Ba4AgGe (C2/c) by r2SCAN+SOC (remark: doubtful: it includes the strain energy of another functional's geometry) => ΔE_f -0.34 eV/atom
Hf2Pt (Fd-3m) by MACE-MPA-0 (machine-learned potential) => ΔE_f -0.77 eV/atom